{"compound": "dimerized Si(100)-(2×1) slab with one Si–OH and one Si–H bond per dimer (all Si–OH on the same side of the row)", "system": "band of the Si-O stretch of O bonded to Hf and Si (mixed with the Hf-O stretch of O bonded to Hf and Si; one mode per cell) at the reacting site after the step O-H* + Hf(NEtMe)4 → O-Hf(NEtMe)3* + HNEtMe, cell area 1.2 nm²", "method": "PBEsol", "remark": "not checked against measurements; the product may have lower forms", "infrared band strength per cell for out-of-plane polarisation [km/mol]": 190}
{"compound": "amorphous In-Ga-Zn oxide (In:Ga:Zn = 5:1:6)", "system": "O atom (bonded to 2 In and 1 Zn; to 2 In and 2 Zn without the defect; 2.71 Å from the defect) at an O vacancy (charge 0; the missing O was bonded to 1 In and 3 Zn; nearest metals In at 1.5 Å, Zn at 1.5 Å, Zn at 2.4 Å, Zn at 2.9 Å and In at 3.5 Å)", "method": "HSE06 on r2SCAN geometries", "remark": "such values missed their lab check; a learned potential made the glass; it may ionize in a larger cell", "¹⁷O C_Q [MHz]": 5.91}
{"compound": "gaseous Hf(MeCp)2", "system": "name: bis(methylcyclopentadienyl)hafnium", "method": "r2SCAN-D4//ωB97X-D3(BJ)", "remark": "not checked against measurements; more diffuse functions might bind the anion more", "VDE of the anion [eV]": 0.32}
{"compound": "amorphous InGaZnO_x (In/Ga/Zn molar ratio 1/1/4)", "system": "O atom (bonded to 1 Ga and 3 Zn; 3.78 Å from the defect) at interstitial H (charge -1; as a hydroxyl; nearest metals Zn at 2.5 Å, Zn at 2.5 Å, Zn at 2.5 Å, Zn at 2.6 Å and Zn at 3.1 Å)", "method": "LAK on r2SCAN geometries", "remark": "such values missed their lab check; a learned potential made the glass; metals trap two of the electrons, and in HSE06 such forms are almost never as stable as charge +1", "¹⁷O C_Q [MHz]": 2.28}
{"compound": "Ti5Si3", "space_group": "P63/mcm", "method": "PBEsol", "unit-cell parameter a [Å]": 7.4025, "c-axis lattice parameter [Å]": 5.0698, "experimental value": "a = 7.444 Å (hexagonal)"}
{"compound": "alpha-Co", "system": "copper-vacancy complex (v_Co–Cu_Co), in the lowest-lying minimum on its diffusion path", "method": "RPBE", "local moment of the impurity atom [μB]": 0.1, "defect-induced change in total magnetic moment [μB]": -2.7}
{"compound": "a Si dangling bond (backed by two Si and one O) near the interface of HfO2 on Si(001)", "system": "0.6 Å into the Si from interface 2, the lower (001) face of Si against HfO2, total charge 0, reaction: Si• + NH3 → Si-NH2 + H", "method": "LC-ωPBE", "remark": "one path at one site in one model; the bonds that change differ from those named; the released atom ends up bonded, not free; not checked against measurements", "back-reaction barrier, Eb,rev [eV]": 0.70}
{"compound": "(0001) face of beta-Si3N4 bearing 6.0 NH2 and 6.0 NH species per square nanometre", "system": "Si atom (bonded to 2 Cl, and to N of the surface) of intact adsorbed SiCl2, adsorbate coverage of 0.67 per nm²", "method": "PBEsol ΔSCF on r2SCAN+rVV10 geometries", "remark": "its lab check passed, but had no case like this; at best metastable, as a reacted form is lower", "Si 2p3/2 core-electron binding energy (CEBE) from the adsorbate-free substrate's vacuum level on a scale anchored to one measured line [eV]": 105.24, "ΔEB(Si 2p3/2) relative to the substrate line [eV]": 0.69}
{"compound": "amorphous InGaZnO_x (In/Ga/Zn molar ratio 1/4/1)", "system": "O atom (bonded to 2 Ga and 1 Zn at 1.83 to 2.06 Å), no defects, quench #1", "method": "HSE06 on r2SCAN geometries", "remark": "such values missed their lab check; a learned potential made the glass", "¹⁷O C_Q [MHz]": 4.36}
{"compound": "polar orthorhombic (Pca21) Hf0.5Zr0.5O2 with Al on 6.25% of the cation sites, Ge on 3.12% of the cation sites and compensating vacancies on 1.56% of the O sites", "system": "stress-free, one quasi-random Zr15Hf14Al2GeO63 cell, single domain, axis 1 the long one and 3 along the polarization as counted from fluorite", "method": "r2SCAN+rVV10", "remark": "not checked against measurements", "effective piezoelectric coefficient d33,f of a clamped film along c [pm/V]": -4.80}
{"compound": "Cu(CN)4³⁻ (aq)", "system": "tetrahedral, singlet, ligand bound by 4 C; ligand, in any protonation state: cyanide", "method": "B3LYP-D4/C-PCM with no outer waters", "r(Cu–C_lig) [Å]": 2.031}
{"compound": "gas-phase dissociative ionization e⁻ + GeCl3(SMe) → GeCl2(SMe) + Cl⁺ + 2 e⁻", "method": "PBE0-D3(BJ)//ωB97X-D3(BJ)", "remark": "not checked against measurements", "thermochemical threshold at 0 K [eV]": 16.69}